First-principles data

Mg4ZnTe5 in I-4m2 / PET-OMat-S (machine-learned potential) / cell volume per atom 33.5 Å3/atom
ordered CdGe0.5Si0.5As2 in I-4, under 6 GPa pressure / LDA+SOC / calculated energy gap 0.38 eV